Simulation summary

| Crystal | Space group | System | Theory | Remark | Result |
|---|---|---|---|---|---|
| gaseous TiClBr2 | - | name: dibromochlorotitanium | B2GP-PLYP-D3(BJ)//ωB97X-D3(BJ) | - | vertical ionisation energy (VIE) 8.61 eV |
| breakdown of CH₃NH already adsorbed on molybdenum (111) into CH₃* and NH* | - | - | optB88-vdW//rev-vdW-DF2 | the same calculation in rev-vdW-DF2 missed its lab check | activation energy from the adsorbed reactant 1.56 eV |
| HfO₂ (amorphous, 6.7 surface OH per nm²) | - | C atom (bonded to 3 H and Si; one of 3 alike) of intact adsorbed trimethyl(pyrrolidino)silane, coverage 0.84 per nm² | r2SCAN ΔSCF on r2SCAN+rVV10 geometries | its lab check passed, but had no case like this; one small patch, and a learned potential made the glass | C 1s core ionization energy (relative to the vacuum level of the surface with no adsorbate, calibrated using one experimental peak) 289.06 eV |
| MoCl5 adsorbed on amorphous SiO2 with 4.1 F per nm² | - | coverage 0.69 per nm², intact | r2SCAN+rVV10 | one small patch, and a learned potential made the glass; the surface is metastable, as it has a lower form | sum of the net atomic Bader charges over the adsorbate 0.04 e; ΔE_vac on adsorption -0.29 eV; absolute value of the Hirshfeld magnetic moment on the adsorbate 0.98 Bohr magnetons |
| Si2=N• dangling bond near the Si₃N₄/polar Al₀.₂₅Ga₀.₇₅N interfaces | - | 5.2 Å into the amorphous Si3N4 from interface 1, the metal face, (0001), of Al0.25Ga0.75N against Si3N4, total charge 0, reaction: N• + H2 → N-H + H | HISS | one path at one site in one model; not checked against measurements | Ea,fwd 0.79 eV; reverse barrier 0.96 eV; ΔE = E_final − E_initial -0.18 eV |
| aqueous-phase reaction of HF₂⁻ with SiH(SiH₃)₂-SiH₃ (Si cluster model) that breaks the Si-Si bond | - | 3 further explicit waters, etchant at 1 mol/L, associative path | DLPNO-CCSD(T)/CBS//B3LYP-D4 plus ωB97M-V/SMD solvation | this method missed its lab check | G(reactant complex) − G(separated reactants) at 25 °C 34.2 kJ mol⁻¹; Gibbs energy change at 25 °C on going from the separated reactants to transition state 1 (Si-F formation accompanied by 2 H transfers) 86.5 kJ mol⁻¹; free energy of the adduct intermediate relative to the isolated reactants at 25 °C 79.6 kJ mol⁻¹; relative Gibbs free energy of transition state 2 at 25 °C (Si–Si bond cleavage and H transfer, separated reactants taken as zero) 122.7 kJ mol⁻¹; ΔGPC relative to isolated reactants (T = 25 °C) -38.8 kJ mol⁻¹ |
| gas-phase ion-pair formation e⁻ + Se(OH)(OEt) → Se(OH)⁻ + OEt⁺ (rearranged) + e⁻ | - | - | PBE0-D3(BJ)//ωB97X-D3(BJ) | not checked against measurements | thermodynamic threshold (T = 0 K) 7.01 eV |
| reaction Ti(CH3CH(CH3)O)3(NH)* → Ti(CH3CH(CH3)O)2(NH)* + CH3CH(CH3)O* on N/Ti-terminated TiN(100) | - | - | harmonic transition-state theory on optB88-vdW//rev-vdW-DF2 | the same calculation in rev-vdW-DF2 missed its lab check on barriers | log10 of the rate constant of the forward reaction in s⁻¹ at 200 °C -1.2; log10 of the rate constant of the forward reaction in s⁻¹ at 300 °C 1.2; log10 of the rate constant of the forward reaction in s⁻¹ at 400 °C 3.0; log10 of the reverse rate constant in s⁻¹ at 300 °C, per site at unit coverages 8.2 |
| CoAl(110) slab with Al/Co termination carrying adsorbed Al(CH₃CH(CH₂)CH₃)Cl₂ | - | - | optB88-vdW//rev-vdW-DF2 | the same calculation in rev-vdW-DF2 missed its lab check; some starts fell apart, so it may be short-lived | adsorption energy ΔE_ads (exothermic negative) -2.06 eV; formation energy ΔEf with respect to solid aluminum and gaseous CH₄, HCl and H₂ -1.92 eV |
| (111)-oriented silicon passivated with one hydrogen atom on each topmost atom | - | ordered monolayer of the alkyne C14H26 (Si-H* + R-C≡CH → Si-CH=CHR*, R = dodecyl), 5.21 molecules per nm², 2 per cell | rev-vdW-DF2 | this kind of calculation missed its lab check; such changes were mostly too negative | work function shift ΔΦ on coating (vacuum-level step, excluding band bending) -1.14 eV |
| cation-deficient wurtzite AlN with 6.25% of cation sites vacant to compensate Hf on 18.8% of cation sites | - | stress-free, one quasi-random Al36Hf9N48 cell, uniform polarization reversal through the layered hexagonal structure | HSE06 on r2SCAN+rVV10 geometries | not checked against measurements | ferroelectric switching barrier 95.9 meV per formula unit |
| sapphire (aluminum(III) oxide) | - | Al-site Ge paired with Al-site Si (Ge(Al)–Si(Al)), charge 0, atom: Si with 6 O at 1.82 Å, part of the defect | HSE06 ΔSCF on r2SCAN geometries | such values missed their lab check; the frozen core may make Si's shifts 10 to 20% too large | Si 2p BE shift referenced to the silicon-on-aluminum defect with charge +1 -0.63 eV |
| amorphous oxide with a metal composition of In:Ga:Zn = 1:4:1 | - | Ga atom (neighbours O at 1.84, 1.85, 1.88 and 1.89 Å; nearest metal Ga at 3.14 Å; 4.55 Å from the defect) at an O vacancy (charge +1; the missing O was bonded to 1 In and 1 Ga; nearest metals Ga at 1.9 Å, In at 1.9 Å, Ga at 2.7 Å, Zn at 3.0 Å and Ga at 3.6 Å) | r2SCAN meta-GGA | not checked against measurements; a learned potential made the glass; this method's Ga and In couplings were 30 to 70% too small in two measured radicals; the isotropic part lacks core polarization; this form is never the stable one in HSE06 | A_iso(⁶⁹Ga) 45.4 MHz; principal ⁶⁹Ga hyperfine coupling constant of smallest magnitude 43.3 MHz; intermediate-magnitude ⁶⁹Ga A-tensor principal component 43.5 MHz; ⁶⁹Ga hyperfine principal value (largest in magnitude) 49.5 MHz |
| β-Si₃N₄(0001) functionalized with OH at 6.0/nm² and NH at 6.0/nm² | - | band of the bend of OH bonded to Si (mixed with the bend of NH bonded to two Si; motion of the slab's own bonds; 9 modes per cell), 1.5 nm² cell | r2SCAN+rVV10 | - | portion of the band attributable to the stated motion 66 % |
| hexagonal LaRh₆Ge₄ | P-6m2 | r2SCAN structure | DFT (PBEsol) | - | Sharvin conductance per unit area through the (0001) plane 0.406 ×10¹⁵ S/m²; Sharvin conductance per unit area through the (10-10) plane 0.310 ×10¹⁵ S/m²; Sharvin conductance per unit area through the (11-20) plane 0.313 ×10¹⁵ S/m²; Sharvin conductance per unit area through the (10-11) plane 0.370 ×10¹⁵ S/m² |
| hexagonal Ru (elemental ruthenium) | P6₃/mmc | prismatic edge ⟨a⟩ dislocation, Burgers vector 1/3⟨11-20⟩, line along [0001], glide plane (1-100), dipole array with cores 21 Å apart | DFT (PBEsol) | not checked against measurements | (ΔV/V_bulk)_min of the atomic Voronoi cells at the core -5.0 %; max[(V_Voronoi − V_bulk)/V_bulk] over core atoms 21.0 %; w_edge (25–75% of the edge slip) 5.5 angstrom |
| amorphous InGaZnO₄ (a-InGaZnO₄) | - | In atom (with a share of the trapped electrons; neighbours O at 2.04, 2.12, 2.16, 2.29 and 2.52 Å; nearest metal In at 2.85 Å; 4.98 Å from the defect) at interstitial H (charge -1; as a hydroxyl; nearest metals Ga at 2.7 Å, In at 2.8 Å, In at 2.8 Å, Zn at 2.9 Å and In at 2.9 Å) | r2SCAN meta-GGA | such values missed their lab check, which had only other elements; a learned potential made the glass; it may ionize in a larger cell; metals trap two of the electrons, and in HSE06 such forms are almost never as stable as charge +1 | ¹¹⁵In quadrupolar coupling constant C_Q -250 MHz; quadrupole asymmetry parameter η 0.30 |
| monoclinic HfZrO₄ (hafnium zirconate) | Pc | H at an interstitial site paired with an O interstitial (Hᵢ–Oᵢ), polar orthorhombic phase, Hf and Zr in alternate (001) planes, charge 0, spin 1/2, about C1 symmetry, nucleus: O with 2 O at 2.05 to 2.30 Å, 2 Hf at 2.08 to 2.13 Å and 1 Zr at 2.23 Å, part of the defect and with the most spin | HSE06 hybrid DFT | this charge is never the stable one | Np↑ − Np↓ in the atom's PAW sphere 0.479 electrons |
| the third transition state in the aqueous cleavage of the Si-O bond of Si(OH)3-OSi(OH)3 (a cluster model of SiO2) by acetic acid | - | 3 further explicit waters, etchant at 1 mol/L, associative path; at this point: Si-O breaks | ωB97M-V/SMD//B3LYP-D4 | - | Wiberg bond index (WBI) for the Si-O bond to the departing group 0.21; IAO atomic charge at the Si centre 1.91 e; net atomic charge of the leaving O from IAO population analysis -0.88 e |
| F⁺ fragment ion production via e⁻ + IrF(CO)₂ → Ir(CO)₂ + F⁺ + 2e⁻ in the gas phase | - | - | ωB97M-V//ωB97X-D3(BJ) | not checked against measurements | thermodynamic threshold (T = 0 K) 21.97 eV |
| CHCHCHC* → CHCHC* + CH* on Al-terminated θ-CuAl₂(001) | - | - | r2SCAN+rVV10//rev-vdW-DF2 | the same calculation in rev-vdW-DF2 missed its lab check | activation energy from the adsorbed reactant 1.34 eV |
| zinc-blende SiC (3C, F-43m) with 6.25% Al substitution on the C sublattice (3.0×10²¹ dopants/cm³) | - | periodic array of neutral dopants, at the undoped r2SCAN lattice, no spin-orbit coupling | TASK on r2SCAN geometries | not checked against measurements; its carriers are neither clearly free nor bound; the valence band edge is ill-defined | calculated mean energy of the lowest majority-spin impurity band in the gap (above the valence band edge) 0.78 eV; calculated bottom of the lowest majority-spin impurity band in the gap (above the valence band edge) 0.57 eV; calculated top of the lowest majority-spin impurity band in the gap (above the valence band edge) 1.50 eV; electron filling of the lowest-lying majority-spin impurity band within the bandgap 100 %; share on Al of the lowest majority-spin impurity band in the gap 21 %; share on Al's neighbors of the lowest majority-spin impurity band in the gap 33 % |
| gaseous V(NCO)4 | - | - | ωB97M-V//PBE0-D3(BJ) | - | ground-state spin multiplicity (2S+1) 2 |
| water attack on cluster-modeled SiO₂ (Si(OH)₃-OSiH₃) with Si-O bond rupture in aqueous solution | - | 1 further explicit water, in pure water, an alternative to the lowest path found, associative path | r2SCAN-D4/SMD//B3LYP-D4 | this method missed its lab check | ΔG‡(25 °C, largest rise from reactants or any earlier minimum) 104.5 kJ mol⁻¹ |
| tricarbonyl(1,3-cyclohexadiene)ruthenium adsorbed on W(110), with half a layer of O in threefold hollows (2×1) | - | coverage 0.88 per nm², intact | vdW-DF2 | a bond of the surface opens | minimum C-W distance between adsorbate C and surface W 2.15 angstrom |
| sinoite (disilicon dinitride oxide) | - | N vacancy (V(N)), net spin 1 μB at charge 0 and 0 μB at charge -1 | HSE06 hybrid DFT | the same atoms are lower as another defect; such energies were too low in their lab check | vertical photoluminescence energy for electron capture at charge 0 1.73 eV; vertical photoionization energy for electron emission from charge state -1 4.23 eV; Eem for hole capture at q = -1 (vertical, if radiative) 2.37 eV; vertical excitation energy from the VBM to the defect level, initial charge state 0 4.87 eV |
| tetragonal zirconium(IV) oxide | - | Ni at an interstitial site (Niᵢ) | r2SCAN with HSE06 band edges | a lower state may be missing | ZPL for capture of a valence-band hole (initial charge state +1) 3.47 eV; Franck–Condon relaxation energy on hole trapping by the +1 charge state 1.25 eV; mean energy of the phonons coupled to hole capture by a centre of charge +1 51 meV; HR factor S, lower limit (h⁺ capture, charge state +1) 24.7; classical barrier for nonradiative hole capture in charge state +1 0.98 eV; luminescence band width at 300 K for capture of a hole by the defect with charge +1 0.68 eV |
| neutral Mg atom interacting with a neutral Ge atom in vacuum | - | lowest electronic state found, spin-unrestricted | scalar-relativistic r2SCAN | - | Nα − Nβ at R = 1.1 Å 2; Nα − Nβ at R = 1.2 Å 2; Nα − Nβ at R = 1.3 Å 2; Nα − Nβ at R = 1.4 Å 2; Nα − Nβ at R = 1.5 Å 2; Nα − Nβ at R = 1.6 Å 2 |
| Pt3Si | Pnma | r2SCAN structure, axes c < a < b | LAK + Boltzmann transport with a constant relaxation time | the same calculation in r2SCAN missed its lab check on Hall coefficients for a constant mean free path; a component's sign depends on the scattering that is assumed | ordinary Hall coefficient R0 at 295 K in a weak field parallel to a (negative for electron-like carriers) 9.71 ×10⁻¹⁰ m³/C; low-field Hall coefficient R0 for H ∥ b at T = 295 K 0.192 ×10⁻¹⁰ m³/C; normal Hall coefficient at 295 K in a weak magnetic field parallel to c (negative for n-type conduction) 11.4 ×10⁻¹⁰ m³/C; directional mean of the ordinary Hall coefficient for ωcτ ≪ 1 at 295 K (RH < 0 for electrons) 7.10 ×10⁻¹⁰ m³/C |
| gaseous bromine trifluoride (BrF3) | - | Br atom (bonded to 3 F), isolated molecule | HSE06 ΔSCF on r2SCAN+rVV10 geometries | - | vacuum-referenced Br 3d5/2 core-level binding energy calibrated against one experimental peak 82.32 eV; Br 3d5/2 core-level shift with respect to H-bound Br in gaseous HBr 4.96 eV |
| capture of a free electron by vapor-phase In(O₂CH)₃ with dissociation to In(O₂CH)₂⁻ + O₂CH | - | - | ωB97M-V//ωB97X-D3(BJ) | not checked against measurements | thermodynamic threshold (T = 0 K) 1.36 eV |
| cleavage of fluorine from surface-bound Al(CH₃)F₂, with Al(CH₃)F and F both staying adsorbed, on Al₃Ta(110) terminated by aluminum | - | - | rev-vdW-DF2 | this method missed its lab check; the top lies below the separated reactants or products | activation energy from the adsorbed reactant 0.65 eV; ETS relative to the gas-phase reactant -1.44 eV |